Computed values

When AlHg₂CuS₄ (I4̄) is calculated with r2SCAN (remark: signs depend on the cell's orientation), the piezoelectric modulus e14 is -0.48 C/m², the piezoelectric modulus e15 is 0.04 C/m², the piezoelectric modulus e31 is 0.00 C/m² and the piezoelectric modulus e36 is -0.55 C/m².

When CsCrF4 (P-62m) is calculated with r2SCAN+U, the formation energy is -3.12 eV/atom.